Calculated properties

BaO2 (110)/TiO2 (110) (P42/mnm); r²SCAN+rVV10; interface separation energy 0.508 J m-2; smallest cross-interface atomic separation 2.75 angstrom; potential step due to the interface dipole -1.79 eV
P4/mmm FeNi(101) on Fm-3m Au(111); r²SCAN+rVV10; interface separation energy 3.21 J m-2; smallest cross-interface atomic separation 2.50 angstrom; contact potential V_c -0.297 eV
Sr3SnO (111)/Tb (0001); r²SCAN+rVV10; interface separation energy 2.06 J m-2; smallest cross-interface atomic separation 2.43 angstrom; contact potential V_c 0.277 eV
Hf2Te (001)/Sr3Ti2O7 (001); r²SCAN+rVV10 (remark: this method failed a lab check: work of separation); interface separation energy 1.27 J m-2
P63/mmc Nb4AlC3(0001) on Cmcm InPO4(112); r²SCAN+rVV10 (remark: this method failed a lab check: work of separation); interface separation energy 2.51 J m-2
P6/mmm VB2(10-11) on P63/mmc Ti2AlN(0001); r²SCAN+rVV10; interface separation energy 5.00 J m-2; smallest cross-interface atomic separation 2.20 angstrom; contact potential V_c -0.150 eV
Ti5Al2C3 (0001)/Ti2AlN (0001), coincidence cell 2; r²SCAN+rVV10; interface separation energy 4.60 J m-2; smallest cross-interface atomic separation 2.69 angstrom; contact potential V_c -0.0106 eV
Mo(110) on Ta-ended Ta2N(10−11) (ε-Fe2N structure); r²SCAN+rVV10; work of interfacial separation per unit area 4.85 J m-2; W_ad (capped at 2γ_metal) 4.85 J m-2; equilibrium contact angle 64.0 deg; interfacial distance 1.86 angstrom